NiCoLaCa [No. 38] was studied in PET-OMat-S (machine-learned potential), where its Hill-averaged shear modulus G_H equals 19.24 GPa, its Young's modulus (Voigt–Reuss–Hill average) equals 49.84 GPa, its Poisson's ratio from the Hill-averaged bulk and shear moduli equals 0.295, its aggregate compressional wave velocity V_P equals 3.463 km s⁻¹, its polycrystalline transverse sound velocity equals 1.866 km s⁻¹ and its θ_D^el equals 220.4 K.
Within HISS, Cu₃CoMg₂ [No. 166] is found to have a calculated band gap E_g of 0.00 eV.
AgPtPdS₃ [No. 12] was studied in DFT-HSE06, where its atomic volume equals 19.0 Å3/atom.
As measured, GaP0.5As0.5 (alloy, F-43m) has a smallest direct gap of 2.04 eV (polycrystal, 1e+17 carriers per cm³, 300 K, electroreflectance). Ga₂PAs [No. 156] (+0.5% (0001) biaxial strain) was studied in r2SCANh, where its calculated minimum direct band gap equals 1.705 eV.
RhYSe [No. 216] was studied in HSE12, where its calculated band gap E_g equals 0.27 eV.
RuV₅ [No. 65] (-0.75% (100) biaxial strain) was studied in SG4, where its DOS near E_F (about ±0.2 eV) equals 0.947 states/eV per atom, its ΔE vs. the undeformed cell equals 1.417 meV/atom and its mean biaxial stress (tension positive) equals -2.310 GPa.
Within HSE06+BSE, ScLaO₂S [No. 99] (remark: doubtful) is found to have a binding energy E_b of the lowest-energy direct exciton of 0.466 eV, a lowest dipole-allowed exciton energy of 4.228 eV and a BSE refractive index at 589 nm of 2.322.
Experimentally, Bi2O3 (monoclinic, P21/c) has a refractive index of 2.45 (at 589 nm, only one index listed). Bi2O3 [P-421c] was studied in DFT-PBEsol, where its lowest ω_opt(Γ) (< 0 if imaginary) equals 27.08 cm-1, its ⟨ε_∞⟩ equals 6.721, its orientationally averaged refractive index in the long-wavelength limit equals 2.592 and its refractive index difference n_e − n_o equals 0.051.
Measurements on MoB2 (hexagonal, P6/mmm) find a formation enthalpy of -96.3 kJ/mol (298 K). MoB2 [P63/mmc] was studied in DFT-PBEsol, where its E_form equals -0.49 eV atom⁻¹.
Within DFT-r2SCAN, TaW [P4/nmm] is found to have an atomic volume of 16.9 Å3/atom.
VZrHf₂N₄ [No. 187] was studied in DFT-PBEsol, where its resistivity ρ at 300 K equals 64.7 uOhm cm.
Mo₆Ge₂P [No. 189] was studied in DFT-HSE06, where its DOS near E_F (about ±0.2 eV) equals 0.515 states/eV per atom.
Experiment gives MnSe (Fm-3m) a density of 5.55 g/cm³ (288 K). Within DFT-PBEsol, manganese selenide [No. 36] is found to have a unit cell dimension a of 4.054 angstrom, a lattice parameter b of 6.830 angstrom, a c of 6.666 angstrom, a density of 4.818 g/cc and an average nearest-neighbor distance ⟨d_NN⟩ of 2.457 angstrom.
zinc hexafluorotitanate [No. 225] (+3% equibiaxial strain in (001), other strain components zero) was studied in MS-PBEl, where its calculated band gap E_g equals 4.78 eV.
cubic perovskite barium metasilicate [No. 221] was studied in DFT (LDA), where its Hill-averaged shear modulus G_H equals 146.7 GPa, its Young's modulus (Voigt–Reuss–Hill average) equals 358.8 GPa, its C11 equals 316.4 GPa, its C12 equals 165.6 GPa and its C44 equals 228.6 GPa.
AlCuNiZr [No. 187] was studied in HISS, where its calculated band gap E_g equals 0.00 eV.
Ag₂Ca₃Si [No. 123] was studied in DFT-PBEsol (remark: without LO-TO splitting), where its top zone-centre optical mode equals 241 cm-1.
SrFe2Sb2 [P-3m1] (on the lattice of SrMn2Sb2) was studied in HSE12s (remark: doubtful: it relaxed to a cell whose proportions differ from the given one's by over 8%), where its calculated band gap E_g equals 0.00 eV.
ZnRbKSe₂ [No. 46] was studied in DFT-r2SCAN, where its atomic volume equals 31.0 Å3/atom.
LiICl₂ [No. 194] was studied in optB88-vdW (remark: doubtful: the cell is unstable against strain in DFT), where its C11 equals 29.51 GPa, its C12 equals 10.62 GPa, its C13 equals 12.63 GPa, its C33 equals 97.58 GPa and its C44 equals -6.28 GPa.
RhPt2Zn4 [I4/mmm] was studied in PET-OMat-S (machine-learned potential) (remark: doubtful: it relaxed to a cell whose proportions differ from the given one's by over 8%), where its C44 equals 77.73 GPa, its Poisson's ratio from the Hill-averaged bulk and shear moduli equals 0.328, its aggregate compressional wave velocity V_P equals 4.312 km s⁻¹, its polycrystalline transverse sound velocity equals 2.183 km s⁻¹ and its θ_D^el equals 290.5 K.
Within DFT-PBEsol, InBa₂O₃Cl [No. 129] is found to have an atomic volume of 18.8 Å3/atom.
Na₄Br₃Cl [No. 221] was studied in DFT-r2SCAN, where its energy of mixing ΔE_mix (reference states: NaBr and NaCl, both in space group Fm3̄m) equals 8.687 meV/atom.
PbNi₂O₄ [No. 227] was studied in DFT (LDA), where its DOS near E_F (about ±0.4 eV) equals 0.581 states/eV per atom, its spin polarization ratio near the Fermi energy equals 24.36 % and its max. atomic spin moment m_s equals 1.064 μB.